Q: What does r2SCAN meta-GGA give for CaPt$_{5}$As$_{2}$ in Immm?
A: The Fermi-level density of states g(E$_{F}$) in the presence of SOC is 0.41 per eV per atom.

Q: What does r2SCAN meta-GGA give for Sr$_{5}$Ag$_{2}$Au in I4/mcm?
A: The Fermi-level density of states g(E$_{F}$) in the presence of SOC is 0.58 per eV per atom.

Q: What does r2SCAN meta-GGA give for Ru$_{4}$RhPt in C2/m?
A: The Fermi-level density of states g(E$_{F}$) in the presence of SOC is 0.94 per eV per atom and the cohesive energy with SOC is 5.77 eV atom⁻¹.

Task: estimate the r2SCAN+U result for BiCoSbO$_{6}$ in P4$_{2}$nm.
Answer: Fermi-level density of states g(E$_{F}$) in the presence of SOC 0.016 per eV per atom

Q: What does r2SCAN+rVV10 give for Y6Te2Se in C2/m?
A: The Fermi-level density of states g(E$_{F}$) in the presence of SOC is 0.55 per eV per atom.

Task: estimate the r2SCAN+rVV10 result for Tl$_{2}$Pu$_{2}$Cl$_{7}$ in Cmmm.
Answer: Fermi-level density of states g(E$_{F}$) in the presence of SOC 0.80 per eV per atom

Q: What does r2SCAN meta-GGA give for Co$_{2}$RhPt in I4/mmm?
A: The Fermi-level density of states g(E$_{F}$) in the presence of SOC is 0.76 per eV per atom and the cohesive energy with SOC is 4.98 eV atom⁻¹.

Task: estimate the r2SCAN+rVV10 result for Y$_{8}$GeSb$_{5}$ in I$\bar{4}$.
Answer: Fermi-level density of states g(E$_{F}$) in the presence of SOC 0.59 per eV per atom

Q: What does r2SCAN meta-GGA give for La$_{2}$Pt$_{6}$Si in C2/m?
A: The Fermi-level density of states g(E$_{F}$) in the presence of SOC is 0.36 per eV per atom and the cohesive energy with SOC is 5.84 eV atom⁻¹.

Task: estimate the r2SCAN meta-GGA result for Hf$_{2}$In$_{4}$Ga in P4/mbm.
Answer: Fermi-level density of states g(E$_{F}$) in the presence of SOC 0.40 per eV per atom

Task: estimate the r2SCAN meta-GGA result for Zr$_{2}$Co$_{2}$Pt in P4/mbm.
Answer: Fermi-level density of states g(E$_{F}$) in the presence of SOC 0.64 per eV per atom and cohesive energy with SOC 5.64 eV atom⁻¹

Task: estimate the r2SCAN meta-GGA result for Sc$_{3}$PtAuIn$_{3}$ in P$\bar{6}$.
Answer: Fermi-level density of states g(E$_{F}$) in the presence of SOC 0.52 per eV per atom

Q: What does r2SCAN meta-GGA give for Pd9Ga2Te in P4/mmm?
A: The Fermi-level density of states g(E$_{F}$) in the presence of SOC is 0.65 per eV per atom.

Q: What does r2SCAN meta-GGA give for ZrWB$_{2}$ in Amm2?
A: The Fermi-level density of states g(E$_{F}$) in the presence of SOC is 0.17 per eV per atom and the cohesive energy with SOC is 7.03 eV atom⁻¹.

Q: What does r2SCAN+U+rVV10 give for KHgMn$_{2}$Cl$_{8}$ in P$\bar{1}$?
A: The Fermi-level density of states g(E$_{F}$) in the presence of SOC is 0.25 per eV per atom.

Task: estimate the r2SCAN meta-GGA result for SmPdSn in Pnma.
Answer: Fermi-level density of states g(E$_{F}$) in the presence of SOC 0.54 per eV per atom

Task: estimate the r2SCAN meta-GGA result for Pd$_{3}$PtAu$_{12}$ in P4/mmm.
Answer: Fermi-level density of states g(E$_{F}$) in the presence of SOC 0.37 per eV per atom

Task: estimate the r2SCAN+rVV10 result for Nd$_{5}$Bi$_{3}$ in P6$_{3}$/mcm.
Answer: Fermi-level density of states g(E$_{F}$) in the presence of SOC 0.81 per eV per atom

Q: What does r2SCAN meta-GGA give for Ba2ScZn3Sn4 in P-4m2?
A: The Fermi-level density of states g(E$_{F}$) in the presence of SOC is 0.31 per eV per atom.

Q: What does r2SCAN meta-GGA give for NbW$_{2}$B$_{4}$ in Immm?
A: The Fermi-level density of states g(E$_{F}$) in the presence of SOC is 0.30 per eV per atom and the cohesive energy with SOC is 7.14 eV atom⁻¹.

Q: What does r2SCAN meta-GGA give for Y$_{2}$Cu$_{4}$AuGa$_{3}$ in P$\bar{4}$m2?
A: The Fermi-level density of states g(E$_{F}$) in the presence of SOC is 0.53 per eV per atom.

Task: estimate the r2SCAN meta-GGA result for PtCuZn3Sn2 in P63/mmc.
Answer: Fermi-level density of states g(E$_{F}$) in the presence of SOC 0.24 per eV per atom

Task: estimate the r2SCAN meta-GGA result for ErIrSi in Pnma.
Answer: Fermi-level density of states g(E$_{F}$) in the presence of SOC 0.31 per eV per atom

Task: estimate the r2SCAN meta-GGA result for Sr2Rh2Sn in C2/c.
Answer: Fermi-level density of states g(E$_{F}$) in the presence of SOC 0.45 per eV per atom

Q: What does r2SCAN meta-GGA give for Sr$_{2}$Pd$_{6}$AsTe in Pmmn?
A: The Fermi-level density of states g(E$_{F}$) in the presence of SOC is 0.35 per eV per atom.

Q: What does r2SCAN meta-GGA give for La2Cu2Au3 in Cmcm?
A: The Fermi-level density of states g(E$_{F}$) in the presence of SOC is 0.53 per eV per atom.

Task: estimate the r2SCAN+rVV10 result for TlCu2PdBr8 in P2/m.
Answer: Fermi-level density of states g(E$_{F}$) in the presence of SOC 0.19 per eV per atom

Q: What does r2SCAN meta-GGA give for Sc$_{6}$SnSe$_{3}$ in P2$_{1}$/m?
A: The Fermi-level density of states g(E$_{F}$) in the presence of SOC is 0.70 per eV per atom.

Q: What does r2SCAN meta-GGA give for SrIr2GaSi in P4/nmm?
A: The Fermi-level density of states g(E$_{F}$) in the presence of SOC is 0.34 per eV per atom.

Task: estimate the r2SCAN meta-GGA result for V12IrAl3 in Pmmm.
Answer: Fermi-level density of states g(E$_{F}$) in the presence of SOC 1.18 per eV per atom and cohesive energy with SOC 4.83 eV atom⁻¹

Task: estimate the r2SCAN meta-GGA result for Ta$_{3}$MnAl$_{2}$C in Fd$\bar{3}$m.
Answer: Fermi-level density of states g(E$_{F}$) in the presence of SOC 0.31 per eV per atom and cohesive energy with SOC 6.35 eV atom⁻¹

Task: estimate the r2SCAN meta-GGA result for WRh$_{4}$Pt$_{4}$ in P1.
Answer: Fermi-level density of states g(E$_{F}$) in the presence of SOC 1.01 per eV per atom and cohesive energy with SOC 5.64 eV atom⁻¹